[HISS + transition-state theory with r2SCAN prefactors] H_i in a-In-Ga-Zn-O (In:Ga:Zn = 1:1:4), model 5 (156 atoms/cell) (remark: a learned potential made the glass; the activation energy is too high, to judge by measurements): log10 of the pre-exponential factor of the diffusion coefficient in cm²/s, q = +1, from 100 to 400 °C = -0.1
[DD-PBE0 + transition-state theory with r2SCAN prefactors] H interstitial in amorphous Ga-Zn-O (Ga:Zn = 1:5), model 1 (150 atoms/cell) (remark: a learned potential made the glass; the activation energy is too high, to judge by measurements): log10 of the pre-exponential factor of the diffusion coefficient in cm²/s, q = +1, from 100 to 400 °C = -0.5